Formula  Symmetry  Method  Elastic constant (C11) [GPa]  Elastic constant (C12) [GPa]  Elastic constant (C13) [GPa]  Elastic constant (C33) [GPa]  Elastic constant (C44) [GPa]  Elastic constant (C14) [GPa]
rhombohedral Cs2LiScCl6  R-3m  r2SCAN+rVV10  43.6  14.5  12.7  51.2  12.4  0.5